Calculated properties

## Ni₄CoPt (Pmmm), in the MnCoNi₄ lattice
PBEsol+DMFT results
long-time d-shell moment in the paramagnet (maximum over sites): 1.198 μ_B
max. instantaneous d moment: 1.727 μ_B
quasiparticle mass renormalization: 2.216

## Bi2SbAsS6Se2 (P1)
LDA results
calculated bandgap energy: 1.23 eV

## Sn₂Ti₃Zr₃Ge (P6̄2m)
PBEsol+DMFT results
long-time d-shell moment in the paramagnet (maximum over sites): 0.148 μ_B
max. instantaneous d moment: 1.649 μ_B
quasiparticle mass renormalization: 1.140

## Ca₂TeF₂ (P3̄m1)
r2SCAN results
remark: doubtful
directional harmonic mean hole mass ⟨1/mh*⟩⁻¹: 0.615 m₀

## Pb₂Hg₃S₂Te₃ (Cm)
MACE-MPA-0 (machine-learned potential) results
B0: 17 GPa

## HfO₂ (hafnium dioxide) (Pbcn), ε_[001] = -0.75%, uniaxial
r2SCAN results
calculated bandgap energy: 5.32 eV
expt.: unstrained HfO2 (amorphous): band gap 5.7 eV (electron energy loss spectroscopy)

## ZrAl3-type InPd₃, uniaxial [001] strain of +1.5%, laterally clamped
PBEsol results
strain energy per atom: 1.897 meV per atom
uniaxial stress σ (positive in tension): 2.999 GPa

## Pd₄TiSc₃ (I4/mmm), biaxial ε∥ = +1%, (001) plane
r2SCAN results
unit-cell edge length a: 4.675 Å
c: 12.86 Å
density: 7.190 g cm⁻³
average nearest-neighbor distance ⟨dNN⟩: 2.810 Å
shortest Pd–neighbor distance in the first coordination shell: 2.793 Å
first-shell Pd bond distance (max.): 3.373 Å

## Ni₂BaSb₂ (I4/mmm)
PBEsol results
density: 7.534 g cm⁻³
average nearest-neighbor distance ⟨dNN⟩: 2.721 Å
unit-cell edge length a: 4.476 Å
c: 10.96 Å
mean Ba-site bond distance (CN = 18): 3.579 Å

## AlIrZrCa (F4̄3m)
PBEsol results
elastic modulus C44: 56.34 GPa
Voigt-Reuss-Hill Poisson ratio ν_VRH: 0.320
polycrystalline longitudinal sound velocity: 4.910 km s⁻¹
aggregate shear-wave velocity VS: 2.524 km s⁻¹
Debye temperature from elastic constants: 322.6 K

## CoB (cobalt monoboride) (Pnma), biaxial ε∥ = +0.75%, (100) plane
LDA results
electronic density of states near the Fermi level (within about 0.2 eV): 0.194 states/eV per atom

## Ga₂In₃NSb₄ (Imm2)
PBEsol results
ΔEf: 0.11 eV per atom

## FeTi₂LaO₆ (R3)
OFR2 results
electronic density of states near the Fermi level (within about 0.2 eV): 0.530 states/eV per atom
spin polarization ratio near the Fermi energy: -92.39 %
maximum atom-resolved spin moment: 3.365 μ_B

## Pb₂SeTe (Fd3̄m)
r2SCAN results
energy per atom referenced to the P4/mmm atomic arrangement: -27.46 meV per atom

## 1T-tantalum(IV) selenide
r2SCAN-L results
remark: doubtful: it includes the strain energy of another functional's geometry
ΔEf: -0.85 eV per atom

## Zn₂AgHf (Fm3̄m)
v2-sregTM results
calculated bandgap energy: 0.00 eV